We ran DFT-r2SCAN on Cd₄ZnS₅ in R3m, rhombohedral (gap: HSE06, wavelength: 589, thickness: 500) and found that its calculated Kane energy of the transition across the least direct gap is 5.13 eV. When Gd₂HgS₄ in Fd-3m, cubic (gap: HSE06, wavelength: 589, thickness: 500) is calculated with DFT-r2SCAN, the calculated Kane energy of the transition across the least direct gap is 2.06 eV. We ran r2SCAN+U on Y₃VO₆ in Cmc2₁, orthorhombic (gap: HSE06, wavelength: 589, thickness: 500) and found that its calculated Kane energy of the transition across the least direct gap is 0.00 eV. When Ca4NCl5 in C2/m (gap: HSE06, wavelength: 589, thickness: 500) is calculated with DFT-r2SCAN, the calculated Kane energy of the transition across the least direct gap is 0.55 eV. When benitoite-type BaSi₄O₉ (gap: G0W0, wavelength: 193, thickness: 500) is calculated with DFT-r2SCAN, the calculated Kane energy of the transition across the least direct gap is 0.08 eV. We ran DFT-r2SCAN on Ag2GeS3 in Cmc21 (gap: HSE06, wavelength: 589, thickness: 500) and found that its calculated Kane energy of the transition across the least direct gap is 3.90 eV. We ran r2SCAN+U on 6H-cesium manganese fluoride (gap: HSE06, wavelength: 589, thickness: 500) and found that its calculated Kane energy of the transition across the least direct gap is 0.04 eV. When Pr₃Re₂O₉ in P-1, triclinic (gap: HSE06, wavelength: 589, thickness: 500) is calculated with DFT-r2SCAN (remark: 4f levels left out), the calculated Kane energy of the transition across the least direct gap is 0.05 eV. When spinel manganese ferrite (gap: HSE06, wavelength: 589, thickness: 500) is calculated with r2SCAN+U, the calculated Kane energy of the transition across the least direct gap is 0.03 eV. We ran DFT-r2SCAN on Si6O11(C4H10N2)(OH)2 in C2/c (gap: HSE06, wavelength: 589, thickness: 500) and found that its calculated Kane energy of the transition across the least direct gap is 0.00 eV. When spinel cobalt gallate (gap: HSE06, wavelength: 589, thickness: 500) is calculated with DFT-r2SCAN, the calculated Kane energy of the transition across the least direct gap is 0.00 eV.